Simulation summary

[HSE06] ordered Hf0.5Ti0.5Se2, point defect Zr_{Hf} in a sheet, 1/6 substitution: calculated widest gap near the Fermi level = 0.660 eV, calculated gap between filled and empty levels = 0.660 eV
[PBE] TiTaRu2 [P4/mmm]: density of states within about 0.2 eV of the Fermi level = 0.769 states/eV per atom, mean Fermi velocity = 3.471 10⁵ m/s
[r2SCAN] TiHfCN [R3m], neutral point defect V_{Hf}, 28-atom supercell: density of states within about 0.4 eV of the Fermi level = 0.197 states/eV per atom
[MACE-MPA-0 (machine-learned potential)] HfC [I4/mmm], neutral point defect O_{i}, C-rich chemical potentials, 32 atoms per supercell, biaxial ε∥ = -0.8% in (001): defect formation energy = 0.52 eV
[PW91] ordered Ta0.5Nb0.5C [P-3m1], neutral point defect V_{Ta}, 32-atom host supercell, chemical potentials taken from the elemental phases (remark: doubtful: it includes the strain energy of another functional's geometry): defect formation energy = 5.89 eV
[PBE] InGaSSe, freestanding sheet: lattice constant a = 3.848 Å, height between the outermost atoms = 5.043 Å
[BLYP] (110)-oriented MnPtSb surface [F-43m], slab thickness = 8.8 Å: calculated band gap = 0.00 eV
[r2SCAN] MgZnO2 [Cm], La substituting for Mg (site 4 of 4), 1 in 8: lattice constant a = 21.66 Å, lattice constant b = 3.342 Å, lattice constant c = 5.697 Å, mean distance from the doped site to its 4 nearest neighbours = 2.261 Å, change in volume per atom = 5.191 %
[PBEsol] beta-Cu2HgI4 [I-42m], (101) surface, 16.2 Å film: surface energy = 0.13 J/m2
[r2SCAN+rVV10] MoRu [P-6m2], Cr substituting for Mo, 1 in 18: substitution energy = 0.45 eV
[r2SCAN+rVV10] RbPb2AsBr2 [P-6m2]: bulk modulus = 32 GPa
[LDA] (100)-oriented AlPS4 surface [I-4], slab thickness = 5.5 Å: ionization energy = 6.28 eV
[LDA] L12 TiZn3, point defect Zr_{Ti}, 25% Zr doping: density of states within about 0.4 eV of the Fermi level = 0.700 states/eV per atom
[LDA] (010)-oriented Os2P2NCl surface [Pc], slab thickness = 5.6 Å: ionization energy = 5.01 eV
[PBE] GaAlO3 [R-3], neutral point defect Al_{Ga}, 40-atom host supercell, chemical potentials taken from the elemental phases (remark: doubtful: it includes the strain energy of another functional's geometry): defect formation energy = -2.99 eV
[MACE-MPA-0 (machine-learned potential)] (11-20)-oriented Ga2AlP2As surface [P3m1], slab thickness = 7.9 Å: surface energy = 0.69 J/m2
[PBEsol+D3(BJ)] (0001)-oriented rhombohedral LaOF surface, slab thickness = 20.1 Å: calculated band gap = 4.10 eV
[RPBE] LiScS2 [R-3m], point defect P_{S}, 1/26 substitution (remark: doubtful: it includes the strain energy of another functional's geometry): substitution energy = 2.99 eV
[PBE+D3(BJ)] Cu2GaBSe4 [I-4]: hole mass (harmonic mean over directions) = 0.339 m_e, shear modulus (Hill average) = 33.69 GPa, Young's modulus (Hill average) = 88.48 GPa, elastic constant C11 = 110.2 GPa, elastic constant C12 = 63.14 GPa
[optB88-vdW] ordered In0.5Ga0.5Se [R3m]: calculated smallest direct gap = 0.306 eV
[PBEsol] zinc-blende AlAs [F-43m]: lattice constant a = 5.680 Å, density = 3.695 g/cm³, mean distance to the nearest neighbour = 2.459 Å, mean distance from As to its 4 nearest neighbours = 2.459 Å; vs experiment: a = 5.7 Å (zinc blende), density = 3.7 g/cm³
[LDA] MoSSe [P-6m2], neutral point defect Mo_{S}, 24-atom supercell at +2% (0001) epitaxial strain: net spin moment of the cell = 2 μB, largest spin moment on one atom = 1.795 μB
[PBEsol] (100)-oriented BaLiTeF surface [P4/nmm], slab thickness = 4.5 Å: surface energy = 0.52 J/m2
[PBE] CsScF4 [I-4m2], (100) surface, 16.2 Å film (remark: doubtful: it includes the strain energy of another functional's geometry): surface energy = -0.07 J/m2